First-principles data

According to r2SCAN+rVV10 with HSE06 band edges, the CaO2(001)/WSe2(0001) heterojunction has a valence-band edge of the film above that of the substrate of -1.54 eV and a conduction-band edge of the film above that of the substrate of 2.15 eV.
At the r2SCAN+rVV10 with HSE06 band edges level, the SiO2(110) [I-42d]/BaTe3(001) heterojunction shows a valence-band edge of the film above that of the substrate of -3.51 eV and a conduction-band edge of the film above that of the substrate of 2.94 eV.